Computed values

PET-OMat-S (machine-learned potential) predicts that CaMgWMoO₈ in I4̄, tetragonal (remark: doubtful: the cell and its end members may not have kept one structure) has an energy of mixing from Ca2WMoO8 and Mg2WMoO8 in the C2 structure of 55.38 meV/atom.